tantalum ruthenium nitride (TaRuN) in P4/nmm was studied in PET-OMAD-S (machine-learned potential), where its elastic tensor component C44 equals 131.6 GPa, its Poisson's ratio (Hill) equals 0.282, its longitudinal sound velocity vl (polycrystalline) equals 6.036 km s⁻¹, its speed of sound (shear waves, polycrystal) equals 3.325 km s⁻¹ and its Debye temperature derived from elastic moduli equals 485.2 K.
Within GAM, magnesium potassium zinc fluoride (MgK₂ZnF₆) in Fm3̄m is found to have a static dielectric constant ε0 of 8.1.
Within HSE06 hybrid DFT, mercury lead selenide (HgPb₃Se₄) in P4̄3m (remark: doubtful: the gap is so narrow that the bands may be inverted) is found to have an electron effective mass m* of 0.22 m_e.
Rb2Na2HfS4 in C222 was studied in HSE06 hybrid DFT, where its enthalpy of formation equals -1.43 eV atom⁻¹.
Within GGA-PBEsol, Cs2PbCl3I in I4mm is found to have an orientationally averaged effective hole mass (harmonic average) of 0.382 m_e and a max. Γ phonon freq. (computed cell) of 172.9 cm^-1.
magnesium zirconium nitride (MgZr₃N₄) in I4/mmm was studied in HSE06 hybrid DFT, where its density of states within about 0.2 eV of the Fermi energy equals 0.192 states/eV per atom.
MnCo₅Pt₂ intermetallic in I4/mmm was studied in r2SCAN+rVV10, where its density of states within about 0.2 eV of the Fermi energy equals 0.531 states/eV per atom, its DOS spin polarization near EF equals -45.78 % and its max. atomic spin moment ms equals 3.707 μ_B.
CdSc2S4 in P-42m (on the lattice of CdAl2S4) was studied in HSE03, where its computed band-gap energy equals 2.74 eV. Experiment gives unstrained CdSc2S4 (spinel, Fd-3m) a band gap of 2.3 eV.
Within PET-OMAD-S (machine-learned potential), Mg₄Ca₂Te₃S₃ in C2/m is found to have a speed of sound (shear waves, polycrystal) of 2.613 km s⁻¹ and a Debye temperature derived from elastic moduli of 301.2 K.
Within MS-PBEl, BiBa₄Te₂I in I4/mmm is found to have an average volume per atom of 46.2 Å^3/atom.
lead selenide (PbSe₂) in Fd3̄m was studied in HSE06 hybrid DFT, where its average volume per atom equals 29.7 Å^3/atom.
Within SevenNet-l3i5 (machine-learned potential), Cu₂MgGeSe₃Te in Cm (remark: without LO-TO splitting) is found to have an ω_max(Γ) of 271 cm^-1.
TiSn₂ intermetallic in Fddd was studied in AM05, where its density of states within about 0.2 eV of the Fermi energy equals 0.448 states/eV per atom.
manganese magnesium selenide (MnMg₃Se₄) in P4̄2m was studied in MACE-MPA-0 (machine-learned potential), where its arithmetic mean of the Voigt and Reuss shear moduli equals 16.28 GPa, its Hill Young's modulus EH equals 43.83 GPa, its max. Γ phonon freq. (computed cell) equals 300.1 cm^-1, its Poisson's ratio (Hill) equals 0.346, its longitudinal sound velocity vl (polycrystalline) equals 4.492 km s⁻¹ and its speed of sound (shear waves, polycrystal) equals 2.180 km s⁻¹.
Within PBEsol+DMFT, V₂WS₂Se₄ in Cm is found to have a largest persistent d-electron local moment in the paramagnet of 0.540 μ_B, a highest instantaneous on-site magnetic moment of the d electrons of 1.868 μ_B and a quasiparticle mass enhancement of 1.440.
MnIrCoGe in F-43m (at 12 GPa) was studied in r2SCAN-L, where its density of states within about 0.2 eV of the Fermi energy equals 0.249 states/eV per atom, its ⟨vF⟩ equals 6.156 10⁵ m/s, its DOS spin polarization near EF equals 98.34 % and its max. atomic spin moment ms equals 3.360 μ_B.